DFT results

Q: What does r2SCAN give for a •N=Si2 center near the Si₃N₄ interface with polar Al₀.₂₅Ga₀.₇₅N surfaces (2.4 Å into the amorphous Si3N4 from interface 2, the N face, (000-1), of Al0.25Ga0.75N against Si3N4, total charge 0, reaction: N-H + H′2 → N-H′ + HH′) (remark: one path at one site in one model; an end point may not be fully relaxed; not checked against measurements)?
A: The ΔEIS relative to a lone neutral passivated DB and H₂ gas is 0.35 eV.

Task: estimate the r2SCAN result for a gallium dangling bond back-bonded to three nitrogen atoms near the interface of SiO₂ on polar Al₀.₂₅Ga₀.₇₅N faces (0.6 Å into the Al0.25Ga0.75N from interface 1, the metal face, (0001), of Al0.25Ga0.75N against SiO2, total charge 0, reaction: among the atoms of Ga-H + H′2, a step that breaks Ga-H and H-H and forms Ga-O and H-H) (remark: one path at one site in one model; the H2 is bound to the site; not checked against measurements).
Answer: ΔEIS relative to a lone neutral passivated DB and H₂ gas -0.30 eV

Task: estimate the r2SCAN+rVV10 result for a C3≡Si• dangling bond near the Al₂O₃/4H-SiC(0001) interface (0.9 Å into the 4H-SiC from interface 1, the Si face, (0001), of 4H-SiC against Al2O3, total charge 0, reaction: Si-H + H′2 → Si-H′ + HH′) (remark: one path at one site in one model; the same calculation in HSE06 missed its lab check).
Answer: ΔEIS relative to a lone neutral passivated DB and H₂ gas 1.07 eV, TS energy vs. isolated neutral passivated site + H₂(g) 2.89 eV and product-state energy referenced to the isolated neutral passivated defect and gaseous H₂ 1.08 eV